Computed values

[rev-vdW-DF2] BaSrBiCl (barium strontium bismuth chloride) (Cm): mh* (harmonic average over directions) = 0.371 m₀
[r2SCAN+D3(BJ)] BaV₂F₁₂ (barium vanadium fluoride) (P1) (remark: doubtful): mh* (harmonic average over directions) = 7.602 m₀
[r2SCAN+D4] BiSbSeTe2 (R-3m): mh* (harmonic average over directions) = 0.171 m₀
[PBEsol] La₂ZnPtO₆ (lanthanum zinc platinum oxide) (P2₁/c): mh* (harmonic average over directions) = 1.773 m₀, GH = 49.38 GPa, Young's modulus (Voigt–Reuss–Hill average) = 134.7 GPa, isotropic Poisson ratio (VRH) = 0.364, longitudinal sound speed in the polycrystalline material = 5.222 km s⁻¹
[PBEsol] ScAsO₄ (scandium arsenate) (P2₁/c): mh* (harmonic average over directions) = 2.040 m₀, median photon energy hν for optical transitions = 8.006 eV
[r2SCAN+D3(BJ)] Ge3As2P (C2/m): mh* (harmonic average over directions) = 0.316 m₀
[r²SCAN] ZnCd5Be2S4Te4 (Cm): mh* (harmonic average over directions) = 0.308 m₀, excess enthalpy over a mechanical mixture of Pm Cd₃BeS₂Te₂ and Pm Zn₃BeS₂Te₂ = -9.914 meV/atom
[rVV10] CoI3 (R-3), sheet, 1 layer: mh* (harmonic average over directions) = 5.107 m₀
[PBEsol] CsRbH₂Br₂Cl₂ (C2) (remark: doubtful): mh* (harmonic average over directions) = 1.349 m₀
[HLE17] SnHgSe₂ (tin mercury selenide) (R3m) (remark: doubtful): mh* (harmonic average over directions) = 2.399 m₀
[PBEsol] KMgSbBr6 (P312) (remark: doubtful): mh* (harmonic average over directions) = 5.909 m₀
[PBEsol] Pb5S4Te (Immm) (remark: doubtful: the gap is so narrow that the bands may be inverted): mh* (harmonic average over directions) = 0.113 m₀
[PBEsol] Zn2PAt (I-42d): mh* (harmonic average over directions) = 0.206 m₀, GH = 19.29 GPa, Young's modulus (Voigt–Reuss–Hill average) = 50.78 GPa, elastic tensor component C11 = 61.41 GPa, elastic tensor component C12 = 34.16 GPa
[r2SCAN+D3(BJ)] Sn₃S₄Se₂ (C2/m) (remark: doubtful): mh* (harmonic average over directions) = 0.505 m₀
[PBEsol] Na₃AsS₄ (sodium thioarsenate) (Pmn2₁) (remark: doubtful): mh* (harmonic average over directions) = 2.833 m₀
[r²SCAN] CsHgBrI₂ (P2₁/m) (remark: doubtful): mh* (harmonic average over directions) = 1.998 m₀
[r2SCAN+SOC] K₂Pd₃Te₄ (potassium palladium telluride) (Fmmm): mh* (harmonic average over directions) = 0.678 m₀
[HISS+SOC] YHI₂ (R3m): mh* (harmonic average over directions) = 2.096 m₀
[r2SCAN+SOC] W2S3Te (C2/m), sheet, 2 layers: mh* (harmonic average over directions) = 0.735 m₀
[PBEsol] Ga₃Al₂NP₄ (Cm): mh* (harmonic average over directions) = 0.261 m₀, GH = 54.09 GPa, Young's modulus (Voigt–Reuss–Hill average) = 136.5 GPa, isotropic Poisson ratio (VRH) = 0.262, theoretical Vickers hardness (Hv, empirical model) = 8.167 GPa
[PBEsol] zinc-blende MgSe (F-43m): mh* (harmonic average over directions) = 0.494 m₀
[mBJ] 9R-barium germanate: mh* (harmonic average over directions) = 2.268 m₀
[PBEsol] Sc5AgSe6S2 (R3m): mh* (harmonic average over directions) = 0.924 m₀, excess enthalpy over a mechanical mixture of F-43m Sc₅AgS₈ and F-43m Sc₅AgSe₈ = 1.862 meV/atom
[vdW-DF] Zr3S2Se4 (C2/m): mh* (harmonic average over directions) = 0.479 m₀